Mg2CdZnSe4 in Cm by PBEsol -> directionally averaged hole effective mass (harmonic mean) 0.306 m0